Compound, Case, Method, Average length of the bonds to the host lattice formed by carbon in the topmost atomic plane [Å], Average carbon–host bond length (carbon in the second atomic layer) [Å], Average C–host bond length for C in the third atomic layer [Å], Mean C-host bond length in the third subsurface layer [Å], Mean bond length ⟨d(C–host)⟩ for C at a site in the 6th atomic layer [Å]
clean (110) surface of GaAs strained in-plane by +3.0%, "neutral C atom on As's site, lateral cell area of 1.44 nm²", r2SCAN+rVV10, 2.00, 2.05, 2.06, 2.06, 2.06